Calculated properties

We ran HSE06 on rhombohedral Fe3V(PO4)6 (#146) and found that its size of the largest magnetic moment inside any iron atomic sphere is 4.10 Bohr magnetons and its size of the largest magnetic moment inside any oxygen atomic sphere is 0.29 Bohr magnetons.
When tetragonal Ca6MgIn (#139) is calculated with r2SCAN, the 5s-projected electron count per In site in the occupied bands is 1.7, the mean energy of the filled indium 5s states measured from the Fermi level is -5.16 eV, the 5p-projected electron count per In site in the occupied bands is 3.8 and the mean energy of the filled indium 5p states measured from the Fermi level is -1.26 eV.
We ran r²SCAN + spin-orbit coupling on triclinic HgPSe2S (#2) and found that its spin-orbit-induced spin splitting in the valence band is 0.00 meV, its valence-band spin-splitting coefficient α is 0.00 eV Å, its conduction-band spin splitting Δ_c is 0.00 meV and its k-linear conduction-band spin-splitting coefficient is 0.00 eV Å.
When orthorhombic Pd5Sb (#65) is calculated with r2SCAN, the formation energy per atom is -0.29 eV per atom.
When orthorhombic Mg5Ir6Si (#71) is calculated with r2SCAN, the 5d-projected electron count per Ir site in the occupied bands is 8.5, the mean energy of the filled iridium 5d states measured from the Fermi level is -2.29 eV, the 3p-projected electron count per Si site in the occupied bands is 2.9 and the mean energy of the filled silicon 3p states measured from the Fermi level is -4.72 eV.
We ran HSE06 on orthorhombic Ca2SiN2 (#64) and found that its theoretical electronic band gap is 0.00 eV.
When SrMg3Pd (P21/m) is calculated with r2SCAN, the spectral reflectance R(λ) at 450 nm is 65 %, the spectral reflectance R(λ) at 550 nm is 73 %, the spectral reflectance R(λ) at 633 nm is 78 % and the spectral reflectance R(λ) at 650 nm is 78 %.
When monoclinic Rb2KCeBr6 (#14) is calculated with r²SCAN+U, the energy separation between the spin-up and spin-down valence band maxima is 1.55 eV and the energy separation between the spin-up and spin-down conduction band minima is 0.86 eV.
We ran HSE06 on tetragonal Cu2BeSnTe4 (#82) and found that its theoretical lowest direct bandgap is 0.99 eV, its theoretical fundamental gap including spin–orbit effects is 0.53 eV and its theoretical lowest direct bandgap including spin-orbit interaction is 0.74 eV.
We ran r²SCAN+rVV10 on the 119Sn Mössbauer spectrum of rhombohedral Zr4SnSe8 (#166) and found that its Sn Mössbauer shift δ (w.r.t. CaSnO3 or SnO2) is 3.76 mm/s, its Sn Mössbauer ΔE_Q is 0.08 mm/s, its EFG tensor eigenvalue V_zz for Sn is -0.91 ×10²¹ V/m² and its Sn quadrupolar asymmetry parameter η_Q is 0.00.
We ran r2SCAN on tetragonal CaMgNiGe2 (#119) and found that its magnitude of the Mg quadrupole coupling constant is 0.948 MHz, its Mg NQR frequency ν_NQR (highest line) is 0.284 MHz, its EFG tensor eigenvalue V_zz for Ni is 2.07 ×10²¹ V/m², its Ni quadrupolar asymmetry parameter η_Q is 0.00, its magnitude of the Ni quadrupole coupling constant is 8.10 MHz and its Ni NQR frequency ν_NQR (highest line) is 4.05 MHz.
When tetragonal Sc5SiSe4 (#87) is calculated with r2SCAN, the ρλ along the worst axis is 18.7 ×10⁻¹⁶ Ω m².
We ran r²SCAN+rVV10 on rhombohedral Li(O2)4 (#166) and found that its shear modulus μ is 14.1 GPa, its tensile modulus is 35.2 GPa, its ν is 0.25, its crystal density is 2.15 g/cm3, its K is 22.9 GPa and its universal elastic anisotropy index is 0.32.
We ran r2SCAN on rhombohedral SrPd2Al (#166) and found that its mean net atomic charge of Sr from Bader analysis is 1.39 e, its mean net atomic charge of Pd from Bader analysis is -1.44 e and its mean net atomic charge of Al from Bader analysis is 1.48 e.
When orthorhombic Sc2TiRh3 (#65) is calculated with r2SCAN, the shear modulus μ is 26.5 GPa, the tensile modulus is 75.3 GPa, the ν is 0.42, the crystal density is 7.73 g/cm3, the K is 158 GPa and the universal elastic anisotropy index is 21.
We ran r2SCAN on monoclinic La2Zr3Ge4 (#14) and found that its 5d-projected electron count per La site in the occupied bands is 2.3, its mean energy of the filled lanthanum 5d states measured from the Fermi level is -2.14 eV, its 4f-projected electron count per La site in the occupied bands is 0.2, its mean energy of the filled lanthanum 4f states measured from the Fermi level is -1.52 eV, its 4d-projected electron count per Zr site in the occupied bands is 3.0 and its mean energy of the filled zirconium 4d states measured from the Fermi level is -1.68 eV.
We ran r²SCAN+rVV10 on hexagonal Y10Bi3Te3 (#189) and found that its 4d-projected electron count per Y site in the occupied bands is 2.3, its mean energy of the filled yttrium 4d states measured from the Fermi level is -1.96 eV, its 6s-projected electron count per Bi site in the occupied bands is 1.5, its mean energy of the filled bismuth 6s states measured from the Fermi level is -11.65 eV, its 6p-projected electron count per Bi site in the occupied bands is 3.7 and its mean energy of the filled bismuth 6p states measured from the Fermi level is -3.21 eV.
We ran r²SCAN+rVV10 on FrRbAt2 (R-3m) and found that its effective mass of electrons is 0.28 m_e.
We ran r2SCAN on hexagonal Ni12Pt2Si7 (#174) and found that its real permittivity ε′ at 633 nm is 1.0 and its ε_2 at 633 nm is 20.
We ran r2SCAN on cubic YPd4Au (#216) and found that its theoretical electronic band gap is 0.00 eV.
We ran r2SCAN on tetragonal TlY(AsO4)2 (#119) and found that its theoretical lowest direct bandgap including spin-orbit interaction is 2.21 eV.
We ran r²SCAN+rVV10 shifted to the HSE06 gap on orthorhombic BaCu2ZrSe4 (#23) and found that its refractive index n_a at 589 nm is 2.96, its refractive index n along [010] at λ = 589 nm is 3.09 and its n_c(589 nm) is 3.22.
We ran r2SCAN on tetragonal MnNi9Sn2 (#123) and found that its volume dependence of the magnetic moment, ∂ln m/∂ln V is 1.00 and its K is 182 GPa.
We ran HSE06 on orthorhombic Na3CaEu2BiSb2 (#38) and found that its theoretical electronic band gap is 1.14 eV.
We ran r2SCAN on tetragonal TiMnPt2 (#123) and found that its 3d-projected electron count per Ti site in the occupied bands is 2.8, its mean energy of the filled titanium 3d states measured from the Fermi level is -2.56 eV, its 3d-projected electron count per Mn site in the occupied bands is 5.6, its mean energy of the filled manganese 3d states measured from the Fermi level is -2.88 eV, its 5d-projected electron count per Pt site in the occupied bands is 9.0 and its mean energy of the filled platinum 5d states measured from the Fermi level is -4.15 eV.
When tetragonal Sr2Pd3AuSi4 (#115) is calculated with r2SCAN, the spectral reflectance R(λ) at 450 nm is 38 %, the spectral reflectance R(λ) at 550 nm is 51 %, the spectral reflectance R(λ) at 633 nm is 62 % and the spectral reflectance R(λ) at 650 nm is 61 %.
We ran r²SCAN shifted to the HSE06 gap on Li2CdZnF6 (R3) and found that its ordinary-ray index of refraction at a wavelength of 589 nm is 1.50 and its n_c(589 nm) is 1.49.
We ran r²SCAN+U on monoclinic SrCoAs2O7 (#14) and found that its valence-band separation E_v1 − E_v2 within the VBM spin channel is 0.00 eV.
When orthorhombic Ni5RhPt6 (#71) is calculated with r2SCAN, the 3d-projected electron count per Ni site in the occupied bands is 8.7, the mean energy of the filled nickel 3d states measured from the Fermi level is -2.09 eV, the 4d-projected electron count per Rh site in the occupied bands is 8.2, the mean energy of the filled rhodium 4d states measured from the Fermi level is -2.83 eV, the 5d-projected electron count per Pt site in the occupied bands is 9.0 and the mean energy of the filled platinum 5d states measured from the Fermi level is -3.72 eV.
We ran r2SCAN on monoclinic Sc2Cr4In3C3 (#15) and found that its ω_p is 2.43 eV, its root-mean-square Fermi velocity is 3.40 ×10⁵ m/s, its interconnect figure of merit ρλ is 30.5 ×10⁻¹⁶ Ω m², its lowest plasma frequency ω_p is 1.19 eV, its largest principal plasma frequency is 2.94 eV and its ρλ product along the best axis is 21.3 ×10⁻¹⁶ Ω m².
When Ta8NbMo2 (C2/m) is calculated with r2SCAN, the bare conduction-electron plasma energy E_p is 5.66 eV, the minimum Drude plasma frequency over polarization directions is 5.24 eV, the first (lowest) plasmon energy is 22.65 eV, the −ε_1/ε_2 at 633 nm is 0.06, the fraction of incident sunlight absorbed by an opaque specimen is 34 % and the daylight transmittance of a 10 nm film is 26 %.
When MgPdZnGa2 (P21/m) is calculated with r2SCAN, the mean net atomic charge of Mg from Bader analysis is 1.59 e, the mean net atomic charge of Pd from Bader analysis is -1.19 e, the mean net atomic charge of Zn from Bader analysis is -0.45 e and the mean net atomic charge of Ga from Bader analysis is 0.03 e.